orthorhombic VSrNO₂ (space group Ima2, No. 46) | optB88-vdW (remark: doubtful: it includes the strain energy of another functional's geometry) | ΔEf -2.54 eV/atom
HfPd6Cd (space group P4/mmm) | rMS-RPBEl | ΔEf -0.60 eV/atom
rhombohedral Au₂InSb (space group R3̄m, No. 166) | r²SCAN+SOC | ΔEf -0.09 eV/atom
trigonal Cd₂Pd (space group P3̄m1, No. 164) | r2SCAN meta-GGA | ΔEf -0.20 eV/atom